DFT results

| Formula | Case | Functional | Remark | Result |
|---|---|---|---|---|
| nitrogen vacancy (V_N) in the vicinity of the SiO₂/GaN(11̄00) interface | 1.7 Å into the GaN from interface 1, at a site bonded to 4 Ga | TASK | one site in one model; the defect moves or rebonds away from this site; includes a wider rearrangement of the stack; the same calculation in HSE06 missed its lab check | effective correlation energy U for defect charge q = 0 -0.90 eV |
| interstitial H close to the interfaces between SiO₂ and both polar basal faces of 4H-SiC (model 3) | 2.0 Å into the amorphous SiO2 from interface 2, the C face, (000-1), of 4H-SiC against SiO2, bonded to 1 C at charge +1, bonded to 1 C at charge -1 | HISS | one site in one model; includes a wider rearrangement of the stack; its rebonding leaves an atom further out short of a bond; the H stays a proton, with its electrons on the stack's own atoms; its depth differs with its charge; the same calculation in HSE06 missed its lab check | effective correlation energy U for defect charge q = 0 -1.08 eV |
| O interstitial near the amorphous ZrO₂/amorphous Al₂O₃ interface | 5.3 Å into the amorphous ZrO2 from interface 1, bonded to 3 Zr at charge +2, bonded to 3 Zr at charge -2 | HSE | one site in one model; its depth differs with its charge; this method missed its lab check | effective correlation energy U for defect charge q = 0 2.19 eV |
| interstitial O in a non-crystalline In-Ga-Zn mixed oxide (In:Ga:Zn = 4:2:3 by moles of metal) | at a site where it rests at charge 0 as a peroxide ion, with O bonded to Zn at 1.91 Å, In at 2.18 Å, and O bonded to In at 2.22 Å, In at 2.28 Å, In at 2.31 Å | r²SCAN | a learned potential made the glass; not checked against measurements, and a related check on crystals missed; a single hole may be bound too weakly; one site in one model; a lower form of another sort isn't counted; the holes would rather be in the valence band | correlation energy U including structural relaxation -0.22 eV |
| interstitial H near the interface of orthorhombic Hf0.5Zr0.5O2(100) on amorphous Al2O3 | 0.1 Å into the amorphous Al2O3 from interface 1, bonded to 1 O at charge +1, bonded to 2 Al at charge -1 | r²SCAN | one site in one model; the H stays a proton, with its electrons on the stack's own atoms; its depth differs with its charge; the same calculation in HSE06 missed its lab check | effective correlation energy U for defect charge q = 0 -2.20 eV |
| O vacancy close to the Si(001)/Si₄O₅N₂ interface | 4.8 Å into the amorphous Si4O5N2 from interface 2, at a site bonded to 2 Si | HSE | one site in one model; the carrier is trapped on other atoms nearby; its rebonding leaves an atom further out short of a bond; not converged with the cell's size; this method missed its lab check | effective correlation energy U for defect charge q = +1 -0.94 eV |
| interstitial H near the interface of SiO2 on relaxed Si0.25Ge0.75(001) | 8.6 Å into the Si0.25Ge0.75 from interface 1, bonded to 1 Ge + 1 Si at charge +1, bonded to 1 Si at charge -1 | HISS | one site in one model; the same calculation in HSE06 missed its lab check | effective correlation energy U for defect charge q = 0 -0.46 eV |
| N-on-O substitutional defect near the amorphous SiO₂/amorphous InGaZnO₄ heterointerface | 0.8 Å into the amorphous InGaZnO4 from interface 1, at a site bonded to 1 Ga + 1 In + 1 Si | HSE | one site in one model; includes a wider rearrangement of the stack; not converged with the cell's size; this method missed its lab check | effective correlation energy U for defect charge q = +2 -0.50 eV; effective correlation energy U for defect charge q = +1 -0.27 eV |
| interstitial H near the interface of pseudomorphic Al0.5Ga0.5N on GaN(0001) | 2.7 Å into the GaN from interface 1, the Ga face, (0001), of GaN against Al0.5Ga0.5N, bonded to 1 N at charge +1, bonded to 3 Ga at charge -1 | HSE | one site in one model; its depth differs with its charge; this method missed its lab check | effective correlation energy U for defect charge q = 0 -1.73 eV |
| O vacancy near the interface of SiO2 on Si3N4 (model 2) | 5.4 Å into the amorphous SiO2 from interface 1, at a site bonded to 2 Si | TASK | one site in one model; the carrier is trapped on other atoms nearby; its rebonding leaves an atom further out short of a bond; the same calculation in HSE06 missed its lab check | effective correlation energy U for defect charge q = +1 -1.28 eV |
| gallium vacancy near the interface of Al₂O₃ with the (110) surface of In₀.₅Ga₀.₅As | 9.1 Å into the In0.5Ga0.5As from interface 2, the lower (110) face of In0.5Ga0.5As against Al2O3, at a site bonded to 4 As | HISS | one site in one model; the same calculation in HSE06 missed its lab check | effective correlation energy U for defect charge q = -2 0.25 eV |
| amorphous indium zinc oxide (In:Zn = 5:1 in atomic ratio) with interstitial oxygen | at a site where it rests at charge 0 as a peroxide ion, with O bonded to Zn at 1.98 Å, Zn at 2.05 Å, In at 2.22 Å, and O bonded to Zn at 2.01 Å, In at 2.42 Å, In at 2.44 Å | DD-PBE0 | a learned potential made the glass; not checked against measurements, and a related check on crystals missed; a single hole may be bound too weakly; one site in one model; includes a lasting rearrangement of the glass; a lower form of another sort isn't counted | correlation energy U including structural relaxation -1.18 eV |